Calculated properties

[PET-OMat-S (machine-learned potential)] B20 osmium monosilicide: lowest Γ-point phonon frequency excluding acoustic modes (imaginary reported as negative) = 120.7 cm⁻¹
[PET-OMat-S (machine-learned potential)] CoPd2Pt (No. 10): lowest Γ-point phonon frequency excluding acoustic modes (imaginary reported as negative) = 57.53 cm⁻¹